DFT results

When YMo$_{3}$O$_{6}$ [R3, rhombohedral] is calculated with r2SCAN+U, the E$_{form}$ is -2.40 eV atom⁻¹.